According to r2SCAN+U, ZnFeInO$_4$ (P4$_1$22, no. 91) has a largest local moment of 3.83 μB, a J$_s$ of 0.00 T and an energy advantage of parallel spin alignment over the best alternative arrangement of -23 meV per magnetic atom.
At the r²SCAN level, LaHfFe$_2$ (P2$_1$/m, no. 11) shows a volume per atom of 20.0 Å3/atom.
According to r²SCAN, LaCo$_9$Si$_4$ (I4/mcm, no. 140) has a theoretical density of 7.49 g cm⁻³, an E$_{hull}$ (compound itself excluded from the hull) of -15 meV per atom, a cohesive energy of 5.04 eV atom⁻¹ and a DOS at E$_F$ of 0.39 per eV per atom.
According to r2SCAN+rVV10, GaGePo (R-3m) has a theoretical density of 6.68 g cm⁻³, an E$_{hull}$ (compound itself excluded from the hull) of 14 meV per atom, a cohesive energy of 3.33 eV atom⁻¹ and a DOS at E$_F$ of 0.00 per eV per atom.
At the r2SCAN+rVV10 level, Sc$_2$Te$_2$S (C2/c, no. 15) shows a theoretical density of 4.73 g cm⁻³, an E$_{hull}$ (compound itself excluded from the hull) of 17 meV per atom and a cohesive energy of 4.98 eV atom⁻¹.
According to r²SCAN, As2O3F4 (C2/c) has an enthalpy of formation of -1.68 eV atom⁻¹.
At the r2SCAN+rVV10 level, the (101) surface plane of InGe$_2$As (I$\bar{4}$2d, no. 122) shows a surface energy of 0.79 J/m2.
According to r²SCAN, the (201) surface plane of YRhSb (Pnma, no. 62) has a WF of 3.54 eV.